At the optB88-vdW level, a neutral Sn vacancy defect (Vac_Sn) in Si₂GeSn (P3m1) (36-atom cell, from the pure elements) (remark: doubtful: it includes the strain energy of another functional's geometry) shows a formation energy of 1.76 eV.
According to PW91, the In₃P₂As (112̄0) surface (P3m1) (10.5 Å film) (remark: doubtful: it includes the strain energy of another functional's geometry) has a surface energy σ of 0.54 J m⁻².
At the PBEsol level, Te on the Se site (Te_Se) in shandite-type Rh₃Pb₂Se₂ (1 in 8) shows a DOS within ~0.4 eV of E_F of 0.496 states/eV per atom.
According to rev-vdW-DF2, a two-dimensional structure of α-germanium(II) sulfide (1 layer) has a cleaving energy of 0.51 J m⁻².
At the PBE+D3(BJ) level, P on the Se site (P_Se) in a sheet of Al₂SeS (1 in 9) shows a max. atomic spin moment m_s of 0.184 μB.
At the PBE level, W₂VMoSi₈ (P1̄) (remark: doubtful: it includes the strain energy of another functional's geometry) shows an enthalpy of mixing ΔH_mix from the C2/m end members WMoSi₄ and WVSi₄ of 0.019 meV/atom.
At the RPBE level, Mg3CdO4 (P-43m) shows an electron band mass of 0.28 m_0.
According to LDA, the BeZnO₂ (112̄0) surface (P3m1) (4.5 Å film) has a surface energy σ of 1.46 J m⁻².
At the SevenNet-l3i5 (machine-learned potential) level, IrWO₅ (Amm2) shows a Voigt–Reuss–Hill shear modulus of 64.27 GPa and a Hill-averaged Young's modulus of 173.4 GPa.
According to r²SCAN+rVV10, a two-dimensional structure of CdCl2-type cobaltous chloride (4 layers) has a max. atomic spin moment m_s of 2.603 μB.
According to r²SCAN+D3(BJ), a two-dimensional structure of Sn₃Se₂S₄ (P1̄) (1 layer) has a nearest-neighbor distance averaged over all atoms of 2.595 angstrom, a geometric thickness (center to center of the outermost atoms) of 3.220 angstrom, an a-axis length of 6.425 angstrom and a lattice parameter b of 11.13 angstrom.
At the PET-OMat-S (machine-learned potential) level, the (100) surface of FeNiB2 (Pmn21) (9.2 Å film) shows a surface energy σ of 2.80 J m⁻².